{"compound": "AlSr2SbO6", "space_group": "Fm-3m", "method": "r2SCAN meta-GGA", "formation energy from the elements [eV per atom]": -2.8}
{"compound": "Nb2SrO4", "space_group": "Pbcm", "method": "G0W0 from r²SCAN (with r²SCAN's spin-orbit coupling added)", "calculated spin-orbit-corrected G0W0 minimum direct gap [eV]": 2.18, "calculated direct QP gap minus fundamental QP gap (G_0W_0, SOC included) [eV]": 0.33}
{"compound": "Pd3MnTe8", "space_group": "C2/m", "method": "r²SCAN+rVV10", "formation energy from the elements [eV per atom]": -0.3}
{"compound": "IrSi64", "space_group": "R-3m", "method": "r2SCAN meta-GGA", "calculated density [g/cm³]": 2.54, "E_hull (compound itself excluded from the hull) [meV per atom]": 58, "crystal binding energy relative to isolated atoms [eV per atom]": 4.67, "DOS(E_F) [per eV per atom]": 0.14}
{"compound": "InSiS3", "space_group": "P-31m", "method": "HSE06 hybrid DFT", "calculated energy band gap [eV]": 2.2}
{"compound": "ZnMg2O3", "space_group": "Cmc2_1", "method": "r2SCAN meta-GGA", "average volume per atom [Å³ per atom]": 12}
{"compound": "Ga5Rh3Ca2", "space_group": "Ibam", "method": "r2SCAN meta-GGA", "formation energy from the elements [eV per atom]": -0.7}
{"compound": "Ho2PoS2", "space_group": "Immm", "method": "r²SCAN+rVV10", "average volume per atom [Å³ per atom]": 30}